Formula, Space group, System, Theory, Remark, Result
OH⁻ attack on a GaCl₂(H₂O)-PH₂ cluster representing GaP with Ga–P bond rupture in aqueous medium, -, "3 further explicit waters, etchant at 1 mol/L, an alternative to the lowest path found, hydrolysis", ωB97M-V/C-PCM//B3LYP-D4, "this method missed its lab check; the metal has fewer neighbors than in many solids, so may react far more easily than its film; the metal may hold too few waters; ωB97M-V's barriers on metals are below measured ones", "effective activation Gibbs energy at 25 °C (maximum rise above the lowest preceding minimum, reactants included) 115.9 kJ mol⁻¹"
gaseous MnO3Cl, -, name: chlorotrioxomanganese, ωB97X-D3(BJ), -, net Hirshfeld charge on the Mn atom 0.54 e; Hirshfeld atomic charge of each O -0.16 e; net Hirshfeld charge on the Cl atom -0.07 e
"the aqueous conversion of [Hf(OH)5(H2O)]⁻ (octahedral, singlet) to [Hf(OH)5]⁻ (trigonal bipyramidal, singlet)", -, balanced by liquid water, LC-ωPBE-D3(BJ)/SMD//B3LYP-D4 with no outer waters, not checked against measurements, standard Gibbs free energy change at 25 °C 2.4 kJ mol⁻¹
orthorhombic nickel monosilicide (NiSi), No. 62, "MnP prototype, b < a < c setting, [001] tensile loading, other stresses relaxed to zero", DFT-r2SCAN, -, minimum acoustic wave modulus ρv_min² (12.5% strain in tension) 17.3 GPa
amorphous SiO₂ film surface with an areal OH density of 4.1/nm², -, "bis(tert-butylimido)bis(dimethylamido)molybdenum adsorbed on a full inhibitor layer of (dimethylamino)trimethylsilane (bound by SiMe3(NMe2) + H* → SiC3H9* + C2H7N; 2.8 per nm²), less one molecule per cell,, lateral cell area: 1.45 nm²", HSE06-D3(BJ)//r2SCAN+rVV10, not checked against measurements; one patch of a glass that a learned potential made; the slab has a lower form, molecular ΔE_ads (negative for binding) -0.84 eV
aqueous [VOCl2(OH)2]²⁻, -, "trigonal bipyramidal, doublet", B3LYP-D4/C-PCM with 12 explicit outer waters, -, ⟨d(V–Cl)⟩ 2.441 Å; mean V–oxo bond distance 1.633 Å; mean V–OH bond distance 1.895 Å; number of solute–outer water hydrogen bonds with the solute as donor 0.00; nHB accepted from outer-shell waters 8
one Bi atom on free-standing graphene with a six-atom hole (one ring) whose 6 rim atoms each carry one F, -, -, r2SCAN+rVV10, this method missed its lab check; a lower state that displaces an atom of the sheet isn't counted; a site away from the opening is lower, "adsorption energy at the most stable site, relative to the isolated atom (positive = bound) 0.12 eV; most favorable site energy measured from bulk bismuth 2.43 eV; energy of the most strongly bound site measured from the adatom state on the pristine sheet 0.06 eV"
C54 TiSi2, Fddd, "Ag migration by the vacancy mechanism, path: the lowest for long-range travel along one line, on Ti's site, paired with a vacancy of Ti", DFT-r2SCAN, a rival form or path lies close; not checked against measurements, "pressure derivative of the migration barrier, dE_m/dP 8.6 Å³; dE_m/dε for in-plane biaxial strain, (001) plane (ε > 0 in tension) -130 meV/%; dE_m/dε (uniaxial stress ∥ [100], tensile ε > 0) -79 meV/%"
B-Ta2O5, C2/c, "P on O's site, on the 8f site with 2 Ta neighbours at a mean 1.92 Å", r2SCAN with HSE06 band edges, the host's gap is unsure; this method missed its lab check, E(5+/3+) - E_VBM 3.08 eV; E_CBM - E(5+/3+) 1.66 eV; E(3+/1-) - E_VBM 3.62 eV; E_CBM - E(3+/1-) 1.12 eV
amorphous In-Ga mixed oxide with a molar In-to-Ga ratio of 1:1, -, "O atom (neighbours Ga at 1.88 Å (which has 4 O), In at 2.22 Å (5 O), In at 2.23 Å (6 O), In at 2.37 Å (6 O); 3.46 Å from the defect) at an O vacancy (charge +1; the missing O was bonded to 2 In and 1 Ga; nearest metals In at 1.9 Å, In at 2.0 Å, Ga at 2.3 Å, Ga at 3.6 Å and Ga at 3.6 Å)", HSE06 on r2SCAN geometries, not checked against measurements; a learned potential made the glass; this form is never the stable one in HSE06, oxygen-17 isotropic hyperfine coupling (HFC) -46.7 MHz; principal ¹⁷O HFCC (smallest in magnitude) -38.5 MHz; intermediate-magnitude principal value of the ¹⁷O hyperfine tensor -38.6 MHz; ¹⁷O hyperfine coupling Azz (largest-magnitude principal value) -63.0 MHz
one added water molecule (whole or as two hydroxyls) in amorphous In-Ga-Zn oxide (In:Ga:Zn = 2:3:1), -, "at a site beside a void where it rests at charge 0 as two hydroxyls, with O bonded to Ga at 2.03 Å, In at 2.29 Å, In at 2.57 Å, and O bonded to Zn at 2.08 Å, In at 2.16 Å, Ga at 2.28 Å", DFT-HSE06, "a learned potential made the glass; not checked against measurements, and a related check on crystals missed; one site in one model", dissociation energy ΔE_diss (intact molecule → two hydroxyls) -0.46 eV
perovskite (SrTiO₃)_8 cell with 1 H inserted interstitially and Al occupying 1 of the Ti positions, -, "most stable of the configurations tested, unstressed, P1 space group", r2SCAN+rVV10, not checked against measurements, maximum O displacement from the ideal position 0.30 Å; average length of the bonds to hydrogen 0.969 Å; d_min of H bonds 0.969 Å; effective coordination number (ECoN) of H 1
silicon (Si), -, "complex formed by a substitutional C dopant and a N interstitial, charge -1, Cs symmetry, atom: the defect's C, with 4 Si as neighbours", DFT-r2SCAN, -, "on-site force constant along the stiffest axis (all other atoms fixed) 19.8 eV/Å²; self-force constant along the middle principal axis with the rest of the lattice frozen 14.2 eV/Å²; on-site IFC (softest axis, other atoms fixed) 12.5 eV/Å²"
SiGe (F-43m) with Ga on 3.7% of the Si sites (8.7×10²⁰ cm⁻³), -, "ordered alloy, periodic array of neutral dopants, at the undoped r2SCAN lattice, no spin-orbit coupling", LAK on r2SCAN geometries, the same calculation in HSE06 missed its lab check, "calculated band-gap change ΔEg for jellium hole doping of the pure host to the same carrier concentration 0.018 eV; hole effective mass from the plasma frequency (undoped host in jellium, same p) 0.343 mₑ; unscreened plasmon energy of the undoped host at matched hole density in a homogeneous neutralizing background 1.87 eV"
initially bare (1̄11) surface of monoclinic ZrO₂ with sulfur replacing 5.3 oxygen atoms per square nanometer, -, "reaction O(surface) + 1/2 S2(g) → S(surface) + 1/2 O2(g), lateral cell area of 1.33 nm²", rev-vdW-DF2//r2SCAN+rVV10, not checked against measurements, average reaction energy from zero to this coverage 1.82 eV
the first transition state in the aqueous cleavage of the Si-As bond of Si(OH)3-AsH2 (a cluster model of arsenic-doped silicon) by HF2⁻, -, "3 further explicit waters, etchant at 1 mol/L, associative path; at this point: Si-F forms", ωB97M-V/SMD//B3LYP-D4, -, Wiberg bond order between the central Si and the leaving As 0.91; central Si atomic charge (IAO) 1.60 e; IAO partial charge of the leaving arsenic atom -0.12 e; Wiberg bond index of the forming Si–F bond 0.14